Computed values

intermetallic NbVFe4 in F-43m by r2SCAN → N_4d(EF) of Nb in states/(eV·Nb atom) 0.97, N_3d(EF) of V in states/(eV·V atom) 1.32, N_3d(EF) of Fe in states/(eV·Fe atom) 0.69
intermetallic Pd6Cu3In in P21/m by r2SCAN → N_4d(EF) of Pd in states/(eV·Pd atom) 0.25, N_3d(EF) of Cu in states/(eV·Cu atom) 0.16, N_5s(EF) of In in states/(eV·In atom) 0.072, N_5p(EF) of In in states/(eV·In atom) 0.24
AsBa2Ge3Ru4 in Amm2 by r2SCAN → N_5d(EF) of Ba in states/(eV·Ba atom) 0.40, N_4d(EF) of Ru in states/(eV·Ru atom) 0.75, N_4s(EF) of Ge in states/(eV·Ge atom) 0.050, N_4p(EF) of Ge in states/(eV·Ge atom) 0.25, N_4s(EF) of As in states/(eV·As atom) 0.036, N_4p(EF) of As in states/(eV·As atom) 0.24
intermetallic Sr2PdAl6 in P-3m1 by r2SCAN → N_4d(EF) of Sr in states/(eV·Sr atom) 0.48, N_4d(EF) of Pd in states/(eV·Pd atom) 0.28, N_3p(EF) of Al in states/(eV·Al atom) 0.31
intermetallic MgAg2Sn in P4/mmm by r2SCAN → N_4d(EF) of Ag in states/(eV·Ag atom) 0.043, N_5s(EF) of Sn in states/(eV·Sn atom) 0.079, N_5p(EF) of Sn in states/(eV·Sn atom) 0.63
SSiTe2Y4 in P2/m by r2SCAN+rVV10 → N_4d(EF) of Y in states/(eV·Y atom) 0.60, N_3p(EF) of Si in states/(eV·Si atom) 0.10, N_5s(EF) of Te in states/(eV·Te atom) 0.004, N_5p(EF) of Te in states/(eV·Te atom) 0.085, N_3p(EF) of S in states/(eV·S atom) 0.048
palladium bismuth arsenide (Pd8BiAs2) in P-1 by r2SCAN → N_4d(EF) of Pd in states/(eV·Pd atom) 0.23, N_6s(EF) of Bi in states/(eV·Bi atom) 0.064, N_6p(EF) of Bi in states/(eV·Bi atom) 0.39, N_4s(EF) of As in states/(eV·As atom) 0.055, N_4p(EF) of As in states/(eV·As atom) 0.31
titanium iron silicide (Ti8FeSi2) in Immm by r2SCAN → N_3d(EF) of Ti in states/(eV·Ti atom) 0.92, N_3d(EF) of Fe in states/(eV·Fe atom) 0.51, N_3p(EF) of Si in states/(eV·Si atom) 0.13
Tm2Au in Pnma by r2SCAN → N_5d(EF) of Tm in states/(eV·Tm atom) 0.81, N_5d(EF) of Au in states/(eV·Au atom) 0.067
As4Cl2Cu4La5O4 in I4/mmm by r2SCAN → N_3p(EF) of Cl in states/(eV·Cl atom) 0.001
tantalum nickel telluride (TaNiTe2) in Pmna by r2SCAN+rVV10 → N_3d(EF) of Ni in states/(eV·Ni atom) 0.36, N_5d(EF) of Ta in states/(eV·Ta atom) 0.85, N_5s(EF) of Te in states/(eV·Te atom) 0.008, N_5p(EF) of Te in states/(eV·Te atom) 0.18
Ca3Pt4Ga4 in I-43m by r2SCAN → N_3d(EF) of Ca in states/(eV·Ca atom) 0.21, N_5d(EF) of Pt in states/(eV·Pt atom) 0.14, N_4s(EF) of Ga in states/(eV·Ga atom) 0.057, N_4p(EF) of Ga in states/(eV·Ga atom) 0.28
intermetallic La2Au7Zn12 in P-3 by r2SCAN → N_5d(EF) of La in states/(eV·La atom) 1.09, N_4f(EF) of La in states/(eV·La atom) 0.13, N_5d(EF) of Au in states/(eV·Au atom) 0.063, N_3d(EF) of Zn in states/(eV·Zn atom) 0.006
zirconium palladium germanide (Zr4PdGe) in P4/mcc by r2SCAN → N_4d(EF) of Zr in states/(eV·Zr atom) 0.82, N_4d(EF) of Pd in states/(eV·Pd atom) 0.13, N_4s(EF) of Ge in states/(eV·Ge atom) 0.016, N_4p(EF) of Ge in states/(eV·Ge atom) 0.13
intermetallic Sc5Mg6Zr in Cmmm by r2SCAN → N_3d(EF) of Sc in states/(eV·Sc atom) 1.38, N_4d(EF) of Zr in states/(eV·Zr atom) 1.17
intermetallic LaNi2Al5 in Immm by r2SCAN → N_5d(EF) of La in states/(eV·La atom) 0.42, N_4f(EF) of La in states/(eV·La atom) 0.085, N_3d(EF) of Ni in states/(eV·Ni atom) 0.29, N_3p(EF) of Al in states/(eV·Al atom) 0.21
AsSiZr in P4/nmm by r2SCAN → N_4d(EF) of Zr in states/(eV·Zr atom) 0.38, N_3p(EF) of Si in states/(eV·Si atom) 0.18, N_4s(EF) of As in states/(eV·As atom) 0.010, N_4p(EF) of As in states/(eV·As atom) 0.27
Sc4Rh2Pd3 in P-3m1 by r2SCAN → N_3d(EF) of Sc in states/(eV·Sc atom) 0.56, N_4d(EF) of Rh in states/(eV·Rh atom) 0.35, N_4d(EF) of Pd in states/(eV·Pd atom) 0.20
yttrium nickel palladium silicide (YNiPdSi2) in I-4m2 by r2SCAN → N_4d(EF) of Y in states/(eV·Y atom) 0.66, N_3d(EF) of Ni in states/(eV·Ni atom) 0.82, N_4d(EF) of Pd in states/(eV·Pd atom) 0.33, N_3p(EF) of Si in states/(eV·Si atom) 0.34
Ba2GeAsP in P21/m by r2SCAN+rVV10 → N_5d(EF) of Ba in states/(eV·Ba atom) 0.23, N_4s(EF) of Ge in states/(eV·Ge atom) 0.077, N_4p(EF) of Ge in states/(eV·Ge atom) 0.37, N_4s(EF) of As in states/(eV·As atom) 0.002, N_4p(EF) of As in states/(eV·As atom) 0.19, N_3p(EF) of P in states/(eV·P atom) 0.32
VPt6Zn in P4/mmm by r2SCAN → N_3d(EF) of V in states/(eV·V atom) 1.08, N_5d(EF) of Pt in states/(eV·Pt atom) 0.79, N_3d(EF) of Zn in states/(eV·Zn atom) 0.006
HfMoSb4 in Cm by r2SCAN → N_5d(EF) of Hf in states/(eV·Hf atom) 0.11, N_4d(EF) of Mo in states/(eV·Mo atom) 0.13, N_5s(EF) of Sb in states/(eV·Sb atom) 0.004, N_5p(EF) of Sb in states/(eV·Sb atom) 0.038
calcium zirconium tantalum nitride (Ca2ZrTaN4) in P2/m by r2SCAN → N_3d(EF) of Ca in states/(eV·Ca atom) 0.15, N_4d(EF) of Zr in states/(eV·Zr atom) 0.30, N_5d(EF) of Ta in states/(eV·Ta atom) 0.56, N_2p(EF) of N in states/(eV·N atom) 0.079
intermetallic Zr5Nb2 in I4/mmm by r2SCAN → N_4d(EF) of Zr in states/(eV·Zr atom) 1.32, N_4d(EF) of Nb in states/(eV·Nb atom) 1.03
intermetallic Ca2ZnIn3 in Cm by r2SCAN → N_3d(EF) of Ca in states/(eV·Ca atom) 0.32, N_3d(EF) of Zn in states/(eV·Zn atom) 0.009, N_5s(EF) of In in states/(eV·In atom) 0.039, N_5p(EF) of In in states/(eV·In atom) 0.34
LaFeSn2 in P-1 by r2SCAN → N_5d(EF) of La in states/(eV·La atom) 0.32, N_4f(EF) of La in states/(eV·La atom) 0.084, N_3d(EF) of Fe in states/(eV·Fe atom) 0.64, N_5s(EF) of Sn in states/(eV·Sn atom) 0.027, N_5p(EF) of Sn in states/(eV·Sn atom) 0.16
intermetallic Pd5Pt2Au2 in P-1 by r2SCAN → N_4d(EF) of Pd in states/(eV·Pd atom) 1.32, N_5d(EF) of Pt in states/(eV·Pt atom) 1.59, N_5d(EF) of Au in states/(eV·Au atom) 0.34
intermetallic Pd2Bi in Cmc21 by r2SCAN → N_4d(EF) of Pd in states/(eV·Pd atom) 0.17, N_6s(EF) of Bi in states/(eV·Bi atom) 0.053, N_6p(EF) of Bi in states/(eV·Bi atom) 0.32
AgAl8 in I4/mmm by r2SCAN → N_4d(EF) of Ag in states/(eV·Ag atom) 0.064, N_3p(EF) of Al in states/(eV·Al atom) 0.23
BaCaCu2Ga2 in P-3m1 by r2SCAN → N_5d(EF) of Ba in states/(eV·Ba atom) 0.59, N_3d(EF) of Ca in states/(eV·Ca atom) 0.46, N_3d(EF) of Cu in states/(eV·Cu atom) 0.12, N_4s(EF) of Ga in states/(eV·Ga atom) 0.031, N_4p(EF) of Ga in states/(eV·Ga atom) 1.14
intermetallic Sr2Rh3AgBi4 in P-4m2 by r2SCAN+rVV10 → N_4d(EF) of Sr in states/(eV·Sr atom) 0.44, N_4d(EF) of Rh in states/(eV·Rh atom) 0.93, N_4d(EF) of Ag in states/(eV·Ag atom) 0.10, N_6s(EF) of Bi in states/(eV·Bi atom) 0.071, N_6p(EF) of Bi in states/(eV·Bi atom) 0.54
Y3Rh2Cu in P-3m1 by r2SCAN → N_4d(EF) of Y in states/(eV·Y atom) 0.50, N_4d(EF) of Rh in states/(eV·Rh atom) 0.27, N_3d(EF) of Cu in states/(eV·Cu atom) 0.094